DFT results

compound & system & method & remark & dimensionless Huang–Rhys coupling constant S for the defect relaxing in charge state +1 from its charge 0 geometry & ħω_eff, charge state q = +1, along the +1/0 configuration coordinate [meV] & dimensionless Huang–Rhys coupling constant S for the defect relaxing in charge state 0 from its charge +1 geometry & ħω_eff, charge state q = 0, along the +1/0 configuration coordinate [meV] & emission bandwidth at 0 K for hole capture by a center of charge 0 [eV] \\
\hline
α-quartz SiO2 & C–vacancy complex (C_Si–Vac_O), M_tot = 1 μ_B at q = +1, M_tot = 0 μ_B at q = 0, metastable state at q = 0 & DD-r2SCAN & one charge is never the lowest (negative U); one vibration describes it poorly; such values missed their lab check & 170 & 21 & 80 & 35 & 0.63 \\